{"formula": "ZrNi₂P₂", "sg": "I4/mmm", "xc": "DFT (r2SCAN)", "(ρλ)_max (worst transport axis) [×10⁻¹⁶ Ω m²]": 17.3}
{"formula": "LaY2Ni4Al2", "sg": "C2/m", "xc": "DFT (r2SCAN)", "(ρλ)_max (worst transport axis) [×10⁻¹⁶ Ω m²]": 30.5}
{"formula": "Cr₃RhIr₄", "sg": "I4/mmm", "xc": "DFT (r2SCAN)", "(ρλ)_max (worst transport axis) [×10⁻¹⁶ Ω m²]": 26.3}
{"formula": "YSc5Pt6", "sg": "Cmmm", "xc": "DFT (r2SCAN)", "(ρλ)_max (worst transport axis) [×10⁻¹⁶ Ω m²]": 9.52}
{"formula": "Na₂Sc₂Sb₂O", "sg": "I4/mmm", "xc": "DFT (r2SCAN)", "(ρλ)_max (worst transport axis) [×10⁻¹⁶ Ω m²]": 342}
{"formula": "Ti₂CoIr₂AuAl₂", "sg": "P4̄m2", "xc": "DFT (r2SCAN)", "(ρλ)_max (worst transport axis) [×10⁻¹⁶ Ω m²]": 16.2, "spin polarization of the current [%]": 8}
{"formula": "Y2Al3Si4", "sg": "Cmce", "xc": "DFT (r2SCAN)", "(ρλ)_max (worst transport axis) [×10⁻¹⁶ Ω m²]": 57.0}
{"formula": "Y₆InSe₅", "sg": "C2/m", "xc": "r2SCAN+rVV10", "(ρλ)_max (worst transport axis) [×10⁻¹⁶ Ω m²]": 22.3}
{"formula": "Sc5AgZn4", "sg": "P4/mmm", "xc": "DFT (r2SCAN)", "(ρλ)_max (worst transport axis) [×10⁻¹⁶ Ω m²]": 15.6}
{"formula": "Ag₃Ga₂Sn₂", "sg": "P1̄", "xc": "DFT (r2SCAN)", "(ρλ)_max (worst transport axis) [×10⁻¹⁶ Ω m²]": 17.8}
{"formula": "YMg2Zn4", "sg": "Immm", "xc": "DFT (r2SCAN)", "(ρλ)_max (worst transport axis) [×10⁻¹⁶ Ω m²]": 28.1}
{"formula": "MnFe₃Co₄", "sg": "P4/mmm", "xc": "DFT (r2SCAN)", "(ρλ)_max (worst transport axis) [×10⁻¹⁶ Ω m²]": 15.9, "spin polarization of the current [%]": 93}
{"formula": "Y2Zn6In", "sg": "P-3m1", "xc": "DFT (r2SCAN)", "(ρλ)_max (worst transport axis) [×10⁻¹⁶ Ω m²]": 13.4}
{"formula": "Th₃Al₂", "sg": "P4/mbm", "xc": "DFT (r2SCAN)", "(ρλ)_max (worst transport axis) [×10⁻¹⁶ Ω m²]": 23.1}
{"formula": "BaYPt2", "sg": "P4/mmm", "xc": "DFT (r2SCAN)", "(ρλ)_max (worst transport axis) [×10⁻¹⁶ Ω m²]": 24.7}
{"formula": "tetragonal CrB", "xc": "DFT (r2SCAN)", "(ρλ)_max (worst transport axis) [×10⁻¹⁶ Ω m²]": 14.2}